Computed values

Crystal, Space group, Case, Functional, Result
Zr6MnSn2, "P-62m, hexagonal", pressurized to 6 GPa, r2SCAN, electronic density of states near the Fermi level (within about 0.2 eV) 1.006 states/eV per atom
Sn2CdS3, "I4/mmm, tetragonal", -, LDA, electronic density of states near the Fermi level (within about 0.2 eV) 0.077 states/eV per atom; modulus of rigidity (Hill average) 29.09 GPa; E_VRH 75.61 GPa; elastic constant C11 99.10 GPa; elastic constant C12 59.46 GPa; elastic constant C13 25.27 GPa